DFT results

crystal, symmetry, system, functional, remark, result
SrTiO3 perovskite, -, "(110) film at +3% biaxial strain, space group Cc, pseudocubic axes a ≤ b", PBEsol on r²SCAN+rVV10 geometries, this method missed its lab check, optical dielectric constant along the a axis 5.88; relative permittivity at optical frequencies for E ∥ b 5.88; ε_∞ along c 5.54
the gas-phase dissociative ionization e⁻ + CClBr3 → CClBr2⁺ + Br + 2 e⁻, -, -, ωB97M-V//ωB97X-D3(BJ), -, 0 K thermochemical limit for the reaction 10.05 eV
Cu2O(100) with 5.6 bridging OH per 100 Å² (model for the native oxide on copper), -, "bis(ethylcyclopentadienyl)ruthenium adsorbed on a full inhibitor layer of bis(dimethylamino)dimethylsilane (bound by SiMe2(NMe2)2 + H* → SiC4H12N* + C2H7N; 1.4 per nm²), 1.43 nm² cell", rev-vdW-DF2//r²SCAN+rVV10, not checked against measurements, "adsorption energy for molecular (undissociated) adsorption, negative if favorable -0.69 eV"
"H2 adsorption on Ni-terminated δ-Ni2Si(100), axes ordered b < a < c", -, -, detailed balance with unit sticking on optB88-vdW//rev-vdW-DF2, the same calculation in rev-vdW-DF2 missed its lab check on binding energies, log10(k_d/s⁻¹) for desorption at 200 °C 9.7; log10(k_d/s⁻¹) for desorption at 300 °C 10.5; log10(k_d/s⁻¹) for desorption at 400 °C 11.1
a-InGaZnO (In:Ga:Zn = 1:1:2), -, "In atom (bonded to 6 O; 3.50 Å from the defect) at interstitial H (charge -1; as a hydroxyl; nearest metals Zn at 2.4 Å, Zn at 2.4 Å, Zn at 2.5 Å, Ga at 2.8 Å and In at 3.0 Å)", LAK on r²SCAN geometries, "such values missed their lab check, which had only other elements; a learned potential made the glass; it may ionize in a larger cell; metals trap two of the electrons, and in HSE06 such forms are almost never as stable as charge +1", ¹¹⁵In quadrupole coupling C_Q (eQV_zz/h) 251 MHz
gas-phase ion-pair formation e⁻ + RhCp(NMe3) → Rh(NMe3)⁺ + Cp⁻ + e⁻, -, -, PBE0-D3(BJ)//ωB97X-D3(BJ), not checked against measurements; a ground state's spin is unsure, 0 K thermochemical limit for the reaction 7.29 eV
a-InGaZnO (In:Ga:Zn = 3:1:2), -, "In atom (bonded to 6 O at 2.10 to 2.39 Å), defect-free, quenched sample 6", HSE06 on r²SCAN geometries, "such values missed their lab check, which had only other elements; a learned potential made the glass", ¹¹⁵In quadrupole coupling C_Q (eQV_zz/h) 218 MHz
CSi, P63mc, "quadruple Shockley stacking fault (4SSF) (4,4) on the (0001) plane, 4H polytype, Zhdanov numbers counted towards the Si face", HSE06 on r²SCAN geometries, not checked against measurements, fault energy per unit area 7.2 mJ/m²
bixbyite In2O3, -, "C_O-C_O complex, charge +2, atom: C with 1 C at 1.26 Å and 2 In at 2.27 to 2.36 Å, part of the defect", r²SCAN, -, C Bader charge q (ground state) -0.60 e
BaNiO3-type BaSe3Ti, -, r2SCAN structure, r²SCAN + Boltzmann transport with a constant relaxation time, "this method missed its lab check on Hall coefficients for a constant mean free path; without dispersion, so weakly bound layers or chains may lie too far apart; so anisotropic that a polycrystal's value can lie far from the mean", "ordinary R_H (B ∥ a, B → 0, 295 K) -14.3 ×10⁻¹⁰ m³/C; normal Hall coefficient at 295 K in a weak magnetic field parallel to c (negative for n-type conduction) 124 ×10⁻¹⁰ m³/C; ordinary ⟨R_H⟩ (295 K, B → 0, orientation average) 31.7 ×10⁻¹⁰ m³/C"
Ir on Mo's site in free-standing monolayer 2H-MoS2, -, -, dielectric-dependent range-separated hybrid r²SCAN, such values missed their lab check, (-/0) acceptor level above the valence band 2.00 eV; (-/0) acceptor level below the conduction band 0.75 eV; (0/-1) charge transition level relative to the vacuum level -4.66 eV
"amorphous Si28B6P4O75 (BPSG, 3 B : 2 P : 14 Si)", -, "reaction P-O + HF → P-F + H-O of one molecule with one P-O bond, at one 1.57 Å bond picked as typical, with the attacked P bonded to 4 O, and the leaving O to 1 P and 1 Si at an angle of 134° to the bond", PBE0-D3(BJ) on r²SCAN+rVV10 geometries, the glass is a bond-switching model, calculated zone-centre energy gap of the cell prior to the molecule's arrival 7.81 eV; calculated Γ-point band gap of the supercell in the pre-reaction complex 7.78 eV; calculated cell bandgap at the Γ point after the reaction 7.76 eV
oxygen interstitial close to the amorphous HfO2/amorphous In3GaZn2O8 interface, -, "5.8 Å into the amorphous In3GaZn2O8 from interface 2, bonded to 1 O at charge +2, bonded to 1 Ga + 2 In + 1 Zn at charge -2", TASK, one site in one model; a metastable level in HSE06; the glass itself may hold the carrier; the defect moves or rebonds away from this site; not converged with the cell's size; the same calculation in HSE06 missed its lab check, thermodynamic transition level ε(-1/-2) relative to the valence band maximum of amorphous In3GaZn2O8 0.57 eV
ordered In0.125Al0.875N, Cm, "point defect As_Al, an ordered alloy, on the 2a site with 4 N neighbours at a mean 1.91 Å", HSE, -, "minimum As–N interatomic distance in charge state +2 1.81 Å; distance of the As atom from the lattice site, charge +2 0.00 Å; minimum As–N interatomic distance in charge state 0 1.92 Å; distance of the As atom from the lattice site, charge 0 0.10 Å; minimum As–N interatomic distance in charge state -1 1.97 Å; distance of the As atom from the lattice site, charge -1 0.41 Å"
α-cristobalite SiO2(101) with 4.9 NH2 per nm², -, "band of the N-C stretch of CH2 bonded to C and N (mixed with the N-C stretch of CH3 bonded to N; skeletal bend at Hf bonded to five N; 2 modes per cell) at the reacting site after the step N-H* + Hf(NEtMe)4 → N-Hf(NEtMe)3* + HNEtMe, 1.6 nm² cell", rev-vdW-DF2, such values missed their lab check in r2SCAN+rVV10; one of several forms of this termination; the product may have lower forms, mean harmonic wavenumber weighted by IR intensity 1145 1/cm
monoclinic HfO2, P21/c, "La on Hf's site next to interstitial H, charge -1, spin 1/2, about C1 symmetry, nucleus: Hf with 7 O at 2.05 to 2.26 Å, 3.46 Å from the atom with the most spin", DD-PBE0 on HSE06 geometries, "hardly checked against measurements for such a metal; this charge is never the stable one; the orbital term is left out, and may be large; the isotropic part lacks core polarization", Hf-177 isotropic HFCC 12.4 MHz; dipolar ¹⁷⁷Hf hyperfine coupling constant T (A∥ = a_iso + 2T) -0.44 MHz
InP, -, "point defect Mo_In, in the growth that favours it most, with chemical potentials relative to the elements of -0.74 eV for Mo and 0 eV for In", r²SCAN+rVV10 with HSE06 band edges, the defect may not keep this charge in a larger cell; not checked against measurements, ΔE_f(q = -2) with the Fermi energy at the VBM 6.32 eV
InGaZnO4 (amorphous), -, "Ga atom (bonded to 5 O; 3.54 Å from the defect) at an O vacancy holding one H (charge -1; as H on metal; the missing O was bonded to 2 In, 1 Ga and 1 Zn; nearest metals In at 2.1 Å, Ga at 2.1 Å, Zn at 2.2 Å, In at 2.3 Å and Zn at 3.3 Å)", HSE06 on r²SCAN geometries, "such values missed their lab check; a learned potential made the glass; it may ionize in a larger cell; metals trap two of the electrons, and in HSE06 such forms are almost never as stable as charge +1", ⁷¹Ga quadrupole coupling C_Q (eQV_zz/h) -15.0 MHz
amorphous phase of La2O3, -, "reaction La-O + HF → La-F + H-O of one molecule with one La-O bond, at one 2.39 Å bond picked as typical, with the attacked La bonded to 6 O, and the leaving O to 4 La at angles of 91°, 99° and 159° to the bond", r²SCAN+rVV10, this method missed its lab check on reaction energies; a learned potential made the glass; other bonds change too; the search is unsure in glasses with a metal; the molecule falls apart with no barrier; the attacked bond doesn't fully break, Gibbs free energy of reaction at 25 °C with each gas at 1 bar -1.06 eV; Gibbs free energy of reaction at 400 °C with each gas at 1 bar -0.53 eV; Gibbs free energy of reaction at 900 °C with each gas at 1 bar 0.16 eV
"Cl-adsorbed Si(100) (θ = 1.7 Cl/nm², clean starting surface: p(2×2), buckled dimers)", -, "removal of one surface atom as SiCl(g), 1.18 nm² cell", RPBE//r²SCAN+rVV10, not checked against measurements; an upper bound, "ΔE_rem (minimum over sites found, any ligands supplied by the surface) 5.15 eV"
the reaction Al(C2H5)(Cp)* → Al(C2H5)* + (Cp)* on Al-terminated Al3Ti(110), -, -, optB88-vdW//rev-vdW-DF2, this method puts whole depositions too far uphill, reaction energy with each species adsorbed separately -0.06 eV
NbSi2(10-11) surface, P6422, outer planes as cut: Nb/NbSi/Si/Si at depths of 0.0/0.6/1.1/1.7 Å, optB88-vdW//rev-vdW-DF2, not checked against measurements, surface energy (at mid-range chemical potentials) 2.8 J m⁻²
amorphous In-Ga-Zn oxide (In:Ga:Zn = 10:1:1), -, "O atom (bonded to 3 In; 2.70 Å from the defect) (the lower in coupling of 2 such) at an O vacancy (charge 0; the missing O was bonded to 3 In; nearest metals In at 1.8 Å, In at 2.3 Å, In at 2.3 Å, In at 3.1 Å and In at 3.6 Å)", LAK on r²SCAN geometries, such values missed their lab check; a learned potential made the glass; it may ionize in a larger cell, electric quadrupole coupling constant C_Q of the O-17 nucleus 4.46 MHz
gas-phase reaction Si(CH3)3(NHSi(CH3)3) + SiCl(OSiH3)3 → SiCl(CH3)3 + Si(CH3)3(NHSi(OSiH3)3), -, second reactant: a molecular model of a chloride; surface modeled: silica, transition-state theory with Eckart tunneling on PW6B95-D3(BJ)//ωB97X-D3(BJ), "not checked against measurements; part of the path wasn't followed, so the barrier may be higher", log10 k_HPL at 100 °C (k in cm³/molecule/s) -28.8; log10 k_HPL at 200 °C (k in cm³/molecule/s) -26.7; log10 k_HPL at 300 °C (k in cm³/molecule/s) -25.4; log10 k_HPL at 400 °C (k in cm³/molecule/s) -24.3